First-principles data

crystal & system & functional & remark & result \\
\hline
initially bare TiO$_2$-terminated tetragonal SrTiO$_3$(001) surface with 2 Cl in place of each of 5.0 O per nm² & reaction O(surface) + 2 HCl(g) → 2 Cl(surface) + H2O(g), lateral cell area of 1.21 nm² & RPA@PBEsol//r2SCAN+rVV10 & not checked against measurements; a rebuilt layer, which a real surface needn't reach & mean reaction energy between zero coverage and this coverage -1.39 eV \\
F-for-OH exchanged Si(111) (0.9 per nm²) starting from one OH on every top Si & reaction OH(surface) + HF(g) → F(surface) + H2O(g), lateral cell area of 1.15 nm² & HSE06//r2SCAN+rVV10 & r2SCAN+rVV10 missed its lab check on metals & mean reaction energy between zero coverage and this coverage -0.34 eV \\
Ge(111), with one H on each top Ge atom, after replacing 7.2 H per nm² by F & reaction H(surface) + HF(g) → F(surface) + H2(g), 1.25 nm² cell & r2SCAN+rVV10 & this method missed its lab check on metals & mean reaction energy between zero coverage and this coverage -0.28 eV; average reaction energy from 4.8 per nm² to this coverage -0.16 eV \\
F/ZrN(100) with 4.8 F atoms nm⁻² adsorbed on the originally clean surface & reaction HF(g) → F(surface) + 1/2 H2(g), lateral cell area of 0.84 nm² & r2SCAN+rVV10 & not checked against measurements & mean reaction energy between zero coverage and this coverage -2.35 eV \\
Br/W(110) with 4.7 Br atoms nm⁻² adsorbed on the originally clean surface & reaction 1/2 Br2(g) → Br(surface), lateral cell area of 0.85 nm² & r2SCAN+rVV10 & this method missed its lab check & mean reaction energy between zero coverage and this coverage -2.88 eV; average reaction energy from 3.5 per nm² to this coverage -2.84 eV \\
H/Ag(111) with 6.9 H atoms nm⁻² adsorbed on the originally clean surface & reaction H(g) → H(surface), lateral cell area of 0.86 nm² & RPBE//r2SCAN+rVV10 & r2SCAN+rVV10 missed its lab check & mean reaction energy between zero coverage and this coverage -1.97 eV \\
O/Nb(110) with 4.3 O atoms nm⁻² adsorbed on the originally clean surface & reaction O(g) → O(surface), lateral cell area of 0.92 nm² & RPBE//r2SCAN+rVV10 & r2SCAN+rVV10 missed its lab check & mean reaction energy between zero coverage and this coverage -7.40 eV \\
restructured form of adsorbate-free C54-TiSi$_2$(001) after adsorbing 11.5 Br per nm² & reaction 1/2 Br2(g) → Br(surface), lateral cell area of 1.57 nm² & r2SCAN+rVV10 & not checked against measurements; a rebuilt layer, which a real surface needn't reach & mean reaction energy between zero coverage and this coverage -1.84 eV; average reaction energy from 7.7 per nm² to this coverage -1.29 eV \\
anatase TiO$_2$(101), fluorinated (5.2 terminal + 5.2 bridging F nm⁻²), with 2.6 O nm⁻² each exchanged for 2 F & reaction O(surface) + 2 HF(g) → 2 F(surface) + H2O(g), lateral cell area of 1.16 nm² & rev-vdW-DF2//r2SCAN+rVV10 & not checked against measurements; a rebuilt layer, which a real surface needn't reach & mean reaction energy between zero coverage and this coverage -0.68 eV; average reaction energy from 1.7 per nm² to this coverage -0.77 eV \\
F-modified monoclinic HfO$_2$(001) carrying 7.6 bridging F per nm², after each of 5.7 O per nm² was replaced by 2 F & reaction O(surface) + 2 HF(g) → 2 F(surface) + H2O(g), lateral cell area of 1.05 nm² & RPBE//r2SCAN+rVV10 & not checked against measurements; the starting surface has a lower form & mean reaction energy between zero coverage and this coverage -0.90 eV; average reaction energy from 3.8 per nm² to this coverage -0.17 eV \\
F/Au(111) with 6.9 F atoms nm⁻² adsorbed on the originally clean surface & reaction 1/2 F2(g) → F(surface), lateral cell area of 0.87 nm² & rev-vdW-DF2//r2SCAN+rVV10 & r2SCAN+rVV10 missed its lab check; a rebuilt layer, which a real surface needn't reach & mean reaction energy between zero coverage and this coverage -1.65 eV; average reaction energy from 4.6 per nm² to this coverage -1.60 eV \\
F/Ir(100) with 27.2 F atoms nm⁻² adsorbed on the originally clean surface & reaction F(g) → F(surface), lateral cell area of 1.18 nm² & RPBE//r2SCAN+rVV10 & r2SCAN+rVV10 missed its lab check; a rebuilt layer, which a real surface needn't reach & mean reaction energy between zero coverage and this coverage -2.73 eV \\
bare m-ZrO$_2$(001) in a rearranged geometry after 1:2 exchange of oxygen for bromine at 5.6 O sites/nm² & reaction O(surface) + Br2(g) → 2 Br(surface) + 1/2 O2(g), lateral cell area of 1.07 nm² & HSE06//r2SCAN+rVV10 & not checked against measurements; a rebuilt layer, which a real surface needn't reach & mean reaction energy between zero coverage and this coverage 0.56 eV \\